Simulation summary

Within r²SCAN+rVV10, a film of BaAg2(011) on Pd(111) is found to have a work of separation of 2.51 J/m², a shortest distance across of 2.65 Å and a contact potential of -2.98 eV.

Pnma SnS(100) on P4mm PbTiO3(210) was studied in r²SCAN+rVV10, where its work of separation equals 0.641 J/m², its shortest distance across equals 2.65 Å and its interface dipole equals -0.345 eV.